disordered RuO2 layer on Ru(0001), with 3.8 OH per nm² (a model of ruthenium's native oxide), reaction SiMe3(NMe2) → C5H14NSi* + H* (by C-H scission; SiMe3(NMe2) = (dimethylamino)trimethylsilane), surface cell area 1.57 nm² | r2SCAN+rVV10 (remark: one patch of a glass that a learned potential made) | Bader charge on the reacting C atom in the transition state: 0.32 e | Bader charge on the reacting H atom in the transition state: 0.37 e